hybrid DFT (HSE06) gives La3O4Br (Cmcm, orthorhombic) a calculated E_g (direct) of 5.29 eV and a calculated energy gap including spin-orbit interaction of 5.26 eV. DFT (r2SCAN) predicts that Ba3MoN4 (Pbca, orthorhombic) has a calculated E_g (direct) of 2.14 eV. hybrid DFT (HSE06) gives Ba2ZnHfTe5 (Cmc2_1, orthorhombic) a calculated E_g (direct) of 0.86 eV, a calculated energy gap including spin-orbit interaction of 0.52 eV and a calculated E_g^dir (with SOC) of 0.60 eV. hybrid DFT (HSE06) predicts that ErBiW2O9 (Pnma, orthorhombic) (remark: 4f levels left out) has a calculated E_g (direct) of 4.36 eV, a calculated energy gap including spin-orbit interaction of 4.14 eV and a calculated E_g^dir (with SOC) of 4.27 eV. hybrid DFT (HSE06) predicts that BaInAsO (Pmc2_1, orthorhombic) has a calculated E_g (direct) of 1.50 eV and a calculated energy gap including spin-orbit interaction of 1.07 eV. hybrid DFT (HSE06) predicts that Y3In3USe8 (R-3m, rhombohedral) has a calculated E_g (direct) of 1.28 eV. GW (G0W0@r2SCAN) gives Zn2MoO4(TeO3) (P2_1, monoclinic) a calculated E_g (direct) of 5.78 eV, a QP weight at the VBM of 0.77, a quasiparticle residue at the bottom of the conduction band of 0.79, a calculated energy gap including spin-orbit interaction of 5.77 eV and a calculated E_g^dir (with SOC) of 5.77 eV. hybrid DFT (HSE06) predicts that Gd6MnSi2S14 (P3, trigonal) has a calculated E_g (direct) of 2.59 eV.